compound  symmetry  case  theory  remark  result  measured
cubic Hg-Rh-Ni-In compound HgRhNiIn  F-43m, No. 216  -  MS-B86bl  -  average DOS within approximately ±0.2 eV of the Fermi level 0.639 states/eV per atom; average Fermi velocity 4.426 10⁵ m/s  -
orthorhombic Sr-Ca-Rh-Zn compound SrCaRh₂Zn  Imm2, No. 44  -  r²SCAN+rVV10  -  average volume per atom 20.9 Å³/atom  -
hexagonal graphite (C)  -  started as P63/mmc  r²SCAN+rVV10  -  ρ 2.287 g/cc; average nearest-neighbor distance 1.419 Å; lattice parameter along the a axis 2.457 Å; c 6.672 Å; minimum nearest-neighbour distance for C 1.419 Å  density 3.51 g/cm³ (lonsdaleite), a = 2.461, c = 6.709 Å (graphite, hP4, 298 K)
monoclinic SrInClBr₂  P2₁/m, No. 11  -  evGW@r²SCAN  -  computed band gap 5.30 eV  -
cubic Ga₄P₃N  Pm-3m, No. 221  -  HSE06 hybrid DFT  doubtful: the cell and its end members may not have kept one structure  energy of mixing ΔE_mix (reference states: GaN and GaP, both in space group Fm-3m) 303.3 meV/atom  -
tetragonal SrWO₄  -  -  HSE06+BSE  -  E_B of the lowest-lying direct exciton 1.814 eV; photon energy of the first optically allowed exciton resonance 4.601 eV; refractive index n at 589 nm with electron-hole interaction 1.948  refractive index 1.8618 (at 589 nm, in the basal plane)
tetragonal La₃O₄Br  P4/mmm, No. 123  -  DFT (PBEsol)  -  E_f -3.31 eV/atom  -
orthorhombic cesium beryllium bromide CsBeBr₃  Cmc2₁, No. 36  -  DD-RSH-CAM  -  computed band gap 7.63 eV  -
monoclinic Sr₄P₂ClBr  P2/m, No. 10  -  PET-OMAD-S+D3(BJ) (machine-learned potential)  -  softest optical mode frequency at q = 0 (negative if unstable) 66.21 1/cm  -
monoclinic Nb-Fe-Ru compound Nb₉Fe₂Ru  C2/m, No. 12  -1% biaxial strain in the (001) plane  HSE06 hybrid DFT  -  computed band gap 0.00 eV  -
MgLi2SnTe4  I-4  -  DFT (PBEsol)  -  softest optical mode frequency at q = 0 (negative if unstable) 36.20 1/cm; mean electronic dielectric constant ε_∞ 6.974; polarization-averaged long-wavelength refractive index 2.641  -
tetragonal magnesium zirconium nitride MgZrN₂  I4₁/amd, No. 141  -1% biaxial strain in the (001) plane  revM11  -  computed band gap 6.71 eV  -